DFT results

r2SCAN predicts that PbSi₂CGe₂ in P3m1 (+3% biaxial strain in the (11-20) plane, other dimensions held) (remark: without LO-TO splitting) has a highest phonon wavenumber at q = 0 (without LO–TO splitting) of 692 cm⁻¹.
HSE06 gives LaCr₂Si₂C in P4/mmm (+1% uniaxial strain along [001], other dimensions held) (remark: without LO-TO splitting) a highest phonon wavenumber at q = 0 (without LO–TO splitting) of 501 cm⁻¹.
LDA gives LiScBr₄ (lithium scandium bromide) in P2/m (remark: without LO-TO splitting) a highest phonon wavenumber at q = 0 (without LO–TO splitting) of 334 cm⁻¹.
AM05 predicts that CsCl-type NiMn (remark: without LO-TO splitting) has a highest phonon wavenumber at q = 0 (without LO–TO splitting) of 260 cm⁻¹.
LDA predicts that InAg₂Sb (indium silver antimonide) in Pmmm (remark: doubtful: it relaxed to a cell whose proportions differ from the given one's by over 8%; without LO-TO splitting) has a highest phonon wavenumber at q = 0 (without LO–TO splitting) of 153 cm⁻¹.
PET-OMat-S (machine-learned potential) predicts that FeN4 in P-1 (-1% biaxial strain in the (001) plane) (remark: without LO-TO splitting) has a highest phonon wavenumber at q = 0 (without LO–TO splitting) of 1133 cm⁻¹.
HSE06 predicts that Cs₂Na₂HgSb₂ (cesium sodium mercury antimonide) in R3̄m (on the lattice of Cs2Na2HgAs2) (remark: without LO-TO splitting) has a highest phonon wavenumber at q = 0 (without LO–TO splitting) of 217 cm⁻¹.
PBEsol gives GeSi₅C₂ in Amm2 (on the lattice of SnSi5C2) (remark: without LO-TO splitting) a highest phonon wavenumber at q = 0 (without LO–TO splitting) of 739 cm⁻¹.
HSE06 gives Sc₂ZrN₃ (scandium zirconium nitride) in Immm (remark: without LO-TO splitting) a highest phonon wavenumber at q = 0 (without LO–TO splitting) of 566 cm⁻¹.
PBEsol gives KNaAg2C4N4 in P2/m (at 6 GPa) (remark: without LO-TO splitting) a highest phonon wavenumber at q = 0 (without LO–TO splitting) of 2180 cm⁻¹.
N12 gives GaAl₃P₂As₂ in R3m (remark: without LO-TO splitting) a highest phonon wavenumber at q = 0 (without LO–TO splitting) of 452 cm⁻¹.
HSE06 predicts that Ru (-1% uniaxial strain along [1-100]) (remark: without LO-TO splitting) has a highest phonon wavenumber at q = 0 (without LO–TO splitting) of 262 cm⁻¹.
PBEsol predicts that MgCd4O5 in I4/m (+1% biaxial strain in the (100) plane) (remark: without LO-TO splitting) has a highest phonon wavenumber at q = 0 (without LO–TO splitting) of 428 cm⁻¹.
PET-OMAD-S (machine-learned potential) predicts that Li₂PbSe₂ (lithium lead selenide) in P3̄m1 (remark: without LO-TO splitting) has a highest phonon wavenumber at q = 0 (without LO–TO splitting) of 310 cm⁻¹.
r2SCAN gives Cs₂LaBiSe₄ (cesium lanthanum bismuth selenide) in P2/m (remark: without LO-TO splitting) a highest phonon wavenumber at q = 0 (without LO–TO splitting) of 161 cm⁻¹.
MACE-MPA-0 (machine-learned potential) gives CrNi5 in Cmmm (on the lattice of WNi5) (remark: without LO-TO splitting) a highest phonon wavenumber at q = 0 (without LO–TO splitting) of 231 cm⁻¹.